Computed values

Crystal & Space group & Theory & Remark & Result \\
\hline
Al2CO & I-42d & r2SCAN & - & V/N 11.1 A^3/atom \\
LaAg2Pt3 & Cmmm & PBEsol & without LO-TO splitting & highest optical phonon frequency at Γ 253 1/cm \\
ScNi2P2 & P-3m1 & PET-OMat-S (machine-learned potential) & - & incompressibility 133 GPa \\
Ni$_2$PdMn & P4/mmm & PBEsol+DMFT & - & max. long-lived d moment (PM state) 3.746 Bohr magnetons; largest equal-time local magnetic moment of any d shell 3.867 Bohr magnetons \\